First-principles data

clean W(110), dicarbonyl(methylcyclopentadienyl)(nitrosyl)molybdenum adsorbed on a full inhibitor layer of bis(dimethylamino)dimethylsilane (bound by SiMe2(NMe2)2 → SiC4H12N* + C2H6N*; 1.3 per nm²), less one molecule per cell,, in-plane cell area 1.48 nm²; rev-vdW-DF2//r²SCAN+rVV10 (remark: not checked against measurements); molecular adsorption energy (negative if bound): -4.19 eV
β-Si3N4(0001) with 6.0 OH and 6.0 NH per nm², tris(acetylacetonato)ruthenium adsorbed, 1.50 nm² cell; r²SCAN+rVV10 (remark: not checked against measurements; a lower, reacted state exists; the slab has a lower form); molecular adsorption energy (negative if bound): -0.98 eV
a-HfO2 with a surface OH coverage of 6.7 per nm², CF3C2H4SH adsorbed, in-plane cell area 1.19 nm²; rev-vdW-DF2//r²SCAN+rVV10 (remark: not checked against measurements; one patch of a glass that a learned potential made); molecular adsorption energy (negative if bound): -0.91 eV
a-Al2O3 with a surface OH coverage of 7.2 per nm², bis(tert-butylimido)bis(dimethylamido)molybdenum adsorbed on a full inhibitor layer of aniline (bound by aniline + OH* → C6H6N* + H2O; 4.5 per nm²), less one molecule per cell,, in-plane cell area 1.11 nm²; HSE06-D3(BJ)//r²SCAN+rVV10 (remark: not checked against measurements; crowded by its periodic images; one patch of a glass that a learned potential made; the slab has a lower form); molecular adsorption energy (negative if bound): -0.92 eV
bare TiN(100) slab, WF6 adsorbed on a full inhibitor layer of acetylacetone (enol) (bound by Hacac → C5H7O2* + ½ H2; 3.4 per nm²), in-plane cell area 1.78 nm²; optB88-vdW//r²SCAN+rVV10 (remark: not checked against measurements; its electronic state is in doubt; the adsorbed precursor is ionized, so this holds only at about one per cell); molecular adsorption energy (negative if bound): -1.24 eV
bare Ru(0001), TiI4 adsorbed, 1.01 nm² cell; rev-vdW-DF2//r²SCAN+rVV10 (remark: this method missed its lab check on desorption); molecular adsorption energy (negative if bound): -4.97 eV
a-SiO2 with a surface OH coverage of 4.1 per nm², WCl5 adsorbed on a full inhibitor layer of bis(dimethylamino)dimethylsilane (bound by SiMe2(NMe2)2 + H* → SiC4H12N* + C2H7N; 2.1 per nm²), in-plane cell area 1.45 nm²; rev-vdW-DF2//r²SCAN+rVV10 (remark: not checked against measurements; one patch of a glass that a learned potential made; the slab has a lower form); molecular adsorption energy (negative if bound): -0.95 eV
a-Ta2O5 with a surface OH coverage of 4.7 per nm², tetrakis(dimethylamido)hafnium adsorbed on a full inhibitor layer of trimethoxy(propyl)silane (bound by Si(nPr)(OMe)3 + H* → SiC5H13O2* + CH4O; 1.6 per nm²), in-plane cell area 1.27 nm²; optB88-vdW//r²SCAN+rVV10 (remark: not checked against measurements; one patch of a glass that a learned potential made; the slab has a lower form); molecular adsorption energy (negative if bound): -1.19 eV
clean Mo(110), isopropanol adsorbed, in-plane cell area 1.12 nm²; optB88-vdW//r²SCAN+rVV10 (remark: not checked against measurements); molecular adsorption energy (negative if bound): -1.08 eV
clean Cu(111), bis(cyclopentadienyl)ruthenium adsorbed on a full inhibitor layer of butylphosphonic acid (bound by BuPO3H2 → PC4H10O3* + ½ H2; 5.4 per nm²), less one molecule per cell,, in-plane cell area 1.48 nm²; rev-vdW-DF2//r²SCAN+rVV10 (remark: not checked against measurements; the reference layer relaxed to a lower form); molecular adsorption energy (negative if bound): -0.42 eV